DFT results

crystal & space group & case & theory & VBM depth below vacuum [eV] \\
\hline
CuC5N2H5I & P-1 & (011) surface, ending in H over H and H, from the bulk band edges & HSE06 hybrid DFT & 5.11 \\